Simulation summary

transition-state theory on optB88-vdW//r²SCAN+rVV10 (no better than guessing on published processes) gives the initial uptake of MoCl5 after the inhibitor butanoic acid (100 Pa; a layer with a one-molecule gap in each cell wherever it stays) on bare W(110) versus amorphous Si3N4 with 4.3 NH2 and 4.3 NH per nm² (precursor at 10 Pa) (remark: r2SCAN+rVV10 missed its lab check on sticking probabilities; first steps on ideal surfaces, not a film's selectivity; one patch of a glass that a learned potential made; the slab has a lower form; this approach missed its lab check on selectivity; uptake on Si3N4 is rough; uptake on W(110) is rough) a log10 of the uptake rate on W(110) over that on Si3N4 (250 °C) of 8.9.